Calculated properties

α-quartz SiO2(10-10) with 7.6 vicinal silanols per nm², band of the rock of CH3 bonded to Si (mixed with the antisymmetric Si-C stretch of CH3 bonded to Si; the 2nd highest in wavenumber of 3 such; 2 modes per cell) at the reacting site after the step O-H* + SiMe3(NMe2) → O-SiMe3* + HNMe2, 1.3 nm² cell by rev-vdW-DF2 (remark: such values missed their lab check in r2SCAN+rVV10; the product may have lower forms) -> harmonic wavenumber (intensity-weighted mean) 753 cm-1